DFT results

The band of the Si-H stretch of SiH bonded to three Si (2 modes per cell) at the reacting site before the step SiH3* → SiH* + H2(g) (at two bonded surface atoms (Si-SiH3 and Si-H)) on Si(110) covered with hydrogen except at the reacting site (1.3 nm² cell) was studied in GGA-PBEsol, where its mean bond distance of the stretching bonds equals 1.508 angstrom. Within rev-vdW-DF2, the band of the O-H stretch of hydrogen-bonded OH bonded to Si (the highest in wavenumber of 3 such; one mode per cell) at the reacting site after the step O-H* + Hf(NEtMe)4 → O-Hf(NEtMe)3* + HNEtMe on amorphous SiO2 surface carrying 4.1 × 10¹⁴ OH/cm² (1.5 nm² cell) (remark: one small patch, and a learned potential made the glass; the product may have lower forms) is found to have a mean bond distance of the stretching bonds of 0.995 angstrom.